First-principles data

DFT-r2SCAN gives LiZnAsO4·H2O [Pna2_1, no. 33] an EFG V_zz (Li) of -0.059 ×10²¹ V/m², an asymmetry parameter η of the Li EFG tensor of 0.22, an unsigned quadrupole coupling constant (QCC) of Li of 0.057 MHz, a highest-frequency Li NQR line of 0.029 MHz, an EFG V_zz (Zn) of -2.46 ×10²¹ V/m² and an asymmetry parameter η of the Zn EFG tensor of 0.21.

r2SCAN+U predicts that YMnO3 [P21/c] has an EFG V_zz (Y) of -6.26 ×10²¹ V/m², an asymmetry parameter η of the Y EFG tensor of 0.57, an EFG V_zz (Mn) of -1.80 ×10²¹ V/m², an asymmetry parameter η of the Mn EFG tensor of 0.65, an unsigned quadrupole coupling constant (QCC) of Mn of 14.4 MHz and a highest-frequency Mn NQR line of 4.02 MHz.

DFT-r2SCAN gives Rb3HgZn2F9 [P-3m1, no. 164] an EFG V_zz (Zn) of 0.32 ×10²¹ V/m², an asymmetry parameter η of the Zn EFG tensor of 0.00, an unsigned quadrupole coupling constant (QCC) of Zn of 0.945 MHz and a highest-frequency Zn NQR line of 0.284 MHz.

r2SCAN+rVV10 gives La3Ag3Sb4 [I-43d, no. 220] an EFG V_zz (Sb) of -17.5 ×10²¹ V/m², an asymmetry parameter η of the Sb EFG tensor of 0.00, an unsigned quadrupole coupling constant (QCC) of Sb of 230 MHz and a highest-frequency Sb NQR line of 69.1 MHz.

r2SCAN+rVV10 gives Ag3PbCl8 [Cm, no. 8] an EFG V_zz (Pb) of 13.6 ×10²¹ V/m² and an asymmetry parameter η of the Pb EFG tensor of 0.65.

r2SCAN+U gives AgCoPdO4 [Imma, no. 74] an EFG V_zz (Ag) of -5.47 ×10²¹ V/m², an asymmetry parameter η of the Ag EFG tensor of 0.77, an EFG V_zz (Co) of 2.11 ×10²¹ V/m², an asymmetry parameter η of the Co EFG tensor of 0.27, an unsigned quadrupole coupling constant (QCC) of Co of 21.4 MHz and a highest-frequency Co NQR line of 4.55 MHz.

DFT-r2SCAN predicts that Ba2Sn8Sb [P-1, no. 2] has an EFG V_zz (Ba) of 3.08 ×10²¹ V/m², an asymmetry parameter η of the Ba EFG tensor of 0.08, an unsigned quadrupole coupling constant (QCC) of Ba of 17.6 MHz, a highest-frequency Ba NQR line of 8.80 MHz, an EFG V_zz (Sb) of -27.1 ×10²¹ V/m² and an asymmetry parameter η of the Sb EFG tensor of 0.29.

r2SCAN+rVV10 gives AuPSe4 [P-1] an EFG V_zz (P) of -1.10 ×10²¹ V/m² and an asymmetry parameter η of the P EFG tensor of 0.42.